First-principles data

With mBEEF, we obtain for FeB in Cmcm ((001) biaxial strain, ε = +1.2%) a net magnetization of 0.9 μB per atom. As measured, unstrained FeB (FeB type, Pnma) has a saturation moment per atom of 0.56 μB (bulk magnetic measurements).
Calculations on Zr2TiS3Se3 in P3m1 with HSE06+D3(BJ) yield a calculated band gap Eg of 0.7 eV.
Calculations on La2O3 in R-3 with r2SCAN yield a calculated band gap Eg of 4.0 eV. As measured, La2O3 (P-3m1) has a band gap of 5.9 eV.
With PBEsol, we obtain for ZnLiRbF6 in P312 ([0001] axis strained uniaxially by -1.5%) (remark: doubtful: the average over energy may be far from the value at the Fermi level itself, and can even change the other way) an average DOS within approximately ±0.2 eV of the Fermi level of 1.251 states/eV per atom.
Calculations on GaMo4C2As in P-6m2 with PBEsol yield an elastic tensor component C33 of 335.8 GPa, an elastic tensor component C44 of 77.71 GPa, a νH of 0.330, a speed of sound (longitudinal, polycrystalline) of 6.101 km/s, a polycrystalline transverse sound velocity of 3.072 km/s and a Debye temperature (elastic) of 435.3 K.
With r2SCAN, we obtain for AuAgPt2 in P2/m ((001) biaxial strain, ε = +1%) a maximum first-shell Ag–neighbour separation r_max of 2.866 Å and a relative change in the (001) interplanar spacing of -0.996 %.
Calculations on CdCu2GeTe4 in I-42m with GW (G₀W₀@r²SCAN) yield a calculated band gap Eg of 0.4 eV.
Calculations on Cs2KRbAg2Sb2 in Pm with LDA (remark: doubtful: it includes the strain energy of another functional's geometry) yield an alloy formation enthalpy from the Ama2 parent compounds CsRbAgSb and CsKAgSb of -0.401 meV per atom.
With N12, we obtain for RbHgScF6 in P312 (remark: without LO-TO splitting) an ω_max(Γ) of 479 cm⁻¹.
Calculations on KNaCdSnS4 in I-4 with r²SCAN+D3(BJ)-ATM yield a static dielectric constant κ of 9.
With sX-LDA, we obtain for Ga2In2PSb3 in R3m a calculated band gap Eg of 0.0 eV.
With PBEsol, we obtain for Fe5Si in Cmmm (remark: doubtful: it relaxed to a cell whose proportions differ from the given one's by over 8%) a bulk modulus B0 of 240 GPa.